DFT-PBEsol predicts that Al4Fe5Ge in P4/mmm, no. 123 (remark: without LO-TO splitting) has a maximum zone-center phonon frequency (no LO-TO splitting) of 356 cm⁻¹.
evGW0@r2SCAN predicts that ordered Mg0.2Cd0.8Se in I-4, no. 82 has a calculated lowest direct bandgap of 2.150 eV.
DFT-PBEsol predicts that Ni3Pt2Mn2 in Cmmm, no. 65 has a DOS within ~0.2 eV of E_F of 1.494 states/eV per atom, a spin polarization around the Fermi energy of -6.89 % and a maximum local spin moment of 0.791 μB.
r2SCAN+SOC predicts that Al2Cu3RhHf2 in P3m1, no. 156 has a DOS within ~0.2 eV of E_F of 0.453 states/eV per atom.
DFT (LDA) predicts that CuCo6Ti5 in Immm, no. 71 ([001] axis strained uniaxially by +3%) has a DOS within ~0.4 eV of E_F of 0.973 states/eV per atom.
DFT-r2SCAN predicts that Ta2TiSi2C5 in P3m1 (P3m1 order with 40% unlike pairs) has a DOS within ~0.4 eV of E_F of 0.229 states/eV per atom and an energy per atom referenced to the P3m1-ordered phase with 20% unlike pairs of 37.03 meV atom⁻¹.
rev-vdW-DF2 gives V4S5Se2Te in P3m1, no. 156 an E_form of -0.85 eV atom⁻¹.
WC predicts that AlRuCrHf in F-43m, no. 216 (two-up, two-down spin sequence) has a calculated band gap of 0.00 eV.